{"compound": "AlGa₂N₂P", "space_group": "P3m1, #156", "method": "MACE-MPA-0 (machine-learned potential)", "remark": "without LO-TO splitting", "ω_max(Γ) [cm-1]": 587}
{"compound": "Y₂CuAgO₄", "space_group": "P-6m2, #187", "method": "GGA-PBEsol", "conduction-band effective mass [m0]": 0.77}